Task: estimate the transition-state theory with Eckart tunneling on ωB97M-V//ωB97X-D3(BJ) result for the reaction of SiBr2F2 with HF to form SiBrF3 and HBr in the gas phase (remark: this method missed its lab check on rates).
Answer: log10(k∞/cm³ molecule⁻¹ s⁻¹) at 100 °C -27.7, log10(k∞/cm³ molecule⁻¹ s⁻¹) at 200 °C -24.6, log10(k∞/cm³ molecule⁻¹ s⁻¹) at 300 °C -22.6 and log10(k∞/cm³ molecule⁻¹ s⁻¹) at 400 °C -21.1

Q: What does transition-state theory with Eckart tunneling on ωB97M-V//ωB97X-D3(BJ) give for the gas-phase ligand exchange between Ir(acac)(CO)2 and AlH(CH3)2 yielding IrH(CO)2 and Al(acac)(CH3)2 (acac: acetylacetonate) (remark: not checked against measurements; a lower saddle may exist; overstated, as the saddle lies below the reactants)?
A: The log10(k∞/cm³ molecule⁻¹ s⁻¹) at 100 °C is -9.5, the log10(k∞/cm³ molecule⁻¹ s⁻¹) at 200 °C is -9.8, the log10(k∞/cm³ molecule⁻¹ s⁻¹) at 300 °C is -10.6 and the log10(k∞/cm³ molecule⁻¹ s⁻¹) at 400 °C is -11.2.

Q: What does transition-state theory with Eckart tunneling on PW6B95-D3(BJ)//ωB97X-D3(BJ) give for the gas-phase abstraction Ir(cod)Cp + H → Ir(cyclo[CH2CH2CHCHCH2CHCHCH])Cp + H2 (cod: 1,5-cyclooctadiene) (remark: not checked against measurements)?
A: The log10(k∞/cm³ molecule⁻¹ s⁻¹) at 100 °C is -11.7, the log10(k∞/cm³ molecule⁻¹ s⁻¹) at 200 °C is -11.5, the log10(k∞/cm³ molecule⁻¹ s⁻¹) at 300 °C is -11.3 and the log10(k∞/cm³ molecule⁻¹ s⁻¹) at 400 °C is -11.2.

Q: What does transition-state theory with Eckart tunneling on PBE0-D3(BJ)//ωB97X-D3(BJ) give for the gas-phase reaction of Pt(CH3)2(cod) with N2H4 to give Pt(CH3)2(NH2)2(cod) (cod: 1,5-cyclooctadiene) (remark: the same calculation in ωB97M-V missed its lab check on rates; spin-contaminated; may be far slower at low pressure)?
A: The log10(k∞/cm³ molecule⁻¹ s⁻¹) at 100 °C is -51.4, the log10(k∞/cm³ molecule⁻¹ s⁻¹) at 200 °C is -43.5, the log10(k∞/cm³ molecule⁻¹ s⁻¹) at 300 °C is -38.3 and the log10(k∞/cm³ molecule⁻¹ s⁻¹) at 400 °C is -34.6.

Q: What does transition-state theory with Eckart tunneling on PW6B95-D3(BJ)//ωB97X-D3(BJ) give for the reaction of BCl2I with HI to form BClI2 and HCl in the gas phase (remark: the same calculation in ωB97M-V missed its lab check on rates)?
A: The log10(k∞/cm³ molecule⁻¹ s⁻¹) at 100 °C is -27.0, the log10(k∞/cm³ molecule⁻¹ s⁻¹) at 200 °C is -24.1, the log10(k∞/cm³ molecule⁻¹ s⁻¹) at 300 °C is -22.1 and the log10(k∞/cm³ molecule⁻¹ s⁻¹) at 400 °C is -20.7.

Task: estimate the transition-state theory with Eckart tunneling on PW6B95-D3(BJ)//ωB97X-D3(BJ) result for the reaction of Ni(CH2CHCH2)2 with CH3SH to form Ni(CH2CHCH2)(CH3S) and CH3CHCH2 in the gas phase (remark: the same calculation in ωB97M-V missed its lab check on rates).
Answer: log10(k∞/cm³ molecule⁻¹ s⁻¹) at 100 °C -19.0, log10(k∞/cm³ molecule⁻¹ s⁻¹) at 200 °C -18.1, log10(k∞/cm³ molecule⁻¹ s⁻¹) at 300 °C -17.4 and log10(k∞/cm³ molecule⁻¹ s⁻¹) at 400 °C -16.9

Q: What does transition-state theory with Eckart tunneling on PW6B95-D3(BJ)//ωB97X-D3(BJ) give for the gas-phase ligand exchange Ir(Me-amd)(CO)2 + Al(CH3)3 → Ir(CH3)(CO)2 + Al(Me-amd)(CH3)2 (Me-amd: N,N'-dimethylacetamidinate) (remark: not checked against measurements; one step's saddle wasn't found in DFT; overstated, as the saddle lies below the reactants; the pair may be trapped as a complex)?
A: The log10(k∞/cm³ molecule⁻¹ s⁻¹) at 100 °C is -13.5, the log10(k∞/cm³ molecule⁻¹ s⁻¹) at 200 °C is -14.0, the log10(k∞/cm³ molecule⁻¹ s⁻¹) at 300 °C is -14.3 and the log10(k∞/cm³ molecule⁻¹ s⁻¹) at 400 °C is -14.5.

Q: What does transition-state theory with Eckart tunneling on ωB97M-V//ωB97X-D3(BJ) give for the gas-phase abstraction pathway from GaF3 + GeH3 to GaF2 + GeH3F (remark: overstated, as the saddle lies below the reactants)?
A: The log10(k∞/cm³ molecule⁻¹ s⁻¹) at 100 °C is -11.7, the log10(k∞/cm³ molecule⁻¹ s⁻¹) at 200 °C is -12.0, the log10(k∞/cm³ molecule⁻¹ s⁻¹) at 300 °C is -12.2 and the log10(k∞/cm³ molecule⁻¹ s⁻¹) at 400 °C is -12.3.

Task: estimate the transition-state theory with Eckart tunneling on CCSD(T)//ωB97X-D3(BJ) result for the reaction of SiCl3I with HI to form SiCl2I2 and HCl in the gas phase (remark: the same calculation in ωB97M-V missed its lab check on rates; its basis overbinds saddles with such heavy atoms, so the barrier is probably too low).
Answer: log10(k∞/cm³ molecule⁻¹ s⁻¹) at 100 °C -38.9, log10(k∞/cm³ molecule⁻¹ s⁻¹) at 200 °C -33.4, log10(k∞/cm³ molecule⁻¹ s⁻¹) at 300 °C -29.9 and log10(k∞/cm³ molecule⁻¹ s⁻¹) at 400 °C -27.3

Task: estimate the transition-state theory with Eckart tunneling on PW6B95-D3(BJ)//ωB97X-D3(BJ) result for the gas-phase protolysis SiI2(CH3)(N(CH3)2) + HI → SiI3N(CH3)2 + CH4 (remark: the same calculation in ωB97M-V missed its lab check on rates).
Answer: log10(k∞/cm³ molecule⁻¹ s⁻¹) at 100 °C -39.0, log10(k∞/cm³ molecule⁻¹ s⁻¹) at 200 °C -33.8, log10(k∞/cm³ molecule⁻¹ s⁻¹) at 300 °C -30.3 and log10(k∞/cm³ molecule⁻¹ s⁻¹) at 400 °C -27.9

Q: What does transition-state theory with Eckart tunneling on ωB97M-V//ωB97X-D3(BJ) give for the gas-phase ligand-exchange reaction WOF4 + In(CH3)3 → WO(CH3)F3 + In(CH3)2F (remark: not checked against measurements)?
A: The log10(k∞/cm³ molecule⁻¹ s⁻¹) at 100 °C is -17.0, the log10(k∞/cm³ molecule⁻¹ s⁻¹) at 200 °C is -16.6, the log10(k∞/cm³ molecule⁻¹ s⁻¹) at 300 °C is -16.3 and the log10(k∞/cm³ molecule⁻¹ s⁻¹) at 400 °C is -16.0.

Q: What does transition-state theory with Eckart tunneling on PBE0-D3(BJ)//ωB97X-D3(BJ) give for the gas-phase ligand-exchange reaction Al(CH3)2Cl + GeH4 → AlH(CH3)Cl + GeH3CH3 (remark: not checked against measurements)?
A: The log10(k∞/cm³ molecule⁻¹ s⁻¹) at 100 °C is -29.5, the log10(k∞/cm³ molecule⁻¹ s⁻¹) at 200 °C is -26.2, the log10(k∞/cm³ molecule⁻¹ s⁻¹) at 300 °C is -24.0 and the log10(k∞/cm³ molecule⁻¹ s⁻¹) at 400 °C is -22.4.

Task: estimate the transition-state theory with Eckart tunneling on r2SCAN-D4//ωB97X-D3(BJ) result for the reaction Sc(N(CH3)2)3(g) + Si2H6(g) → Sc(N(CH3)2)2(SiH3)(g) + SiH3N(CH3)2(g) (remark: not checked against measurements; overstated, as the saddle lies below the reactants).
Answer: log10(k∞/cm³ molecule⁻¹ s⁻¹) at 100 °C -14.8, log10(k∞/cm³ molecule⁻¹ s⁻¹) at 200 °C -14.2, log10(k∞/cm³ molecule⁻¹ s⁻¹) at 300 °C -14.4 and log10(k∞/cm³ molecule⁻¹ s⁻¹) at 400 °C -14.5

Task: estimate the transition-state theory with Eckart tunneling on ωB97M-V//ωB97X-D3(BJ) result for the gas-phase abstraction Rh(EtCp)(chd) + F → Rh(cyclo[C(CHCH3)CHCHCHCH])(chd) + HF (chd: 1,3-cyclohexadiene) (remark: not checked against measurements; in ωB97M-V at 300 °C it's limited by collisions, so only an upper bound; overstated, as the saddle lies below the reactants).
Answer: log10(k∞/cm³ molecule⁻¹ s⁻¹) at 100 °C -9.3, log10(k∞/cm³ molecule⁻¹ s⁻¹) at 200 °C -9.2, log10(k∞/cm³ molecule⁻¹ s⁻¹) at 300 °C -9.2 and log10(k∞/cm³ molecule⁻¹ s⁻¹) at 400 °C -9.2

Task: estimate the transition-state theory with Eckart tunneling on PW6B95-D3(BJ)//ωB97X-D3(BJ) result for the formation of SiH2ISiF2I from SiH2I2 and SiF2 via gas-phase insertion (remark: the same calculation in ωB97M-V missed its lab check on rates; may be far slower at low pressure).
Answer: log10(k∞/cm³ molecule⁻¹ s⁻¹) at 100 °C -20.6, log10(k∞/cm³ molecule⁻¹ s⁻¹) at 200 °C -19.3, log10(k∞/cm³ molecule⁻¹ s⁻¹) at 300 °C -18.4 and log10(k∞/cm³ molecule⁻¹ s⁻¹) at 400 °C -17.8

Task: estimate the transition-state theory with Eckart tunneling on PW6B95-D3(BJ)//ωB97X-D3(BJ) result for the reaction of HfI4 with CH3SH to form Hf(CH3S)I3 and HI in the gas phase (remark: the same calculation in ωB97M-V missed its lab check on rates).
Answer: log10(k∞/cm³ molecule⁻¹ s⁻¹) at 100 °C -21.8, log10(k∞/cm³ molecule⁻¹ s⁻¹) at 200 °C -20.1, log10(k∞/cm³ molecule⁻¹ s⁻¹) at 300 °C -18.9 and log10(k∞/cm³ molecule⁻¹ s⁻¹) at 400 °C -18.1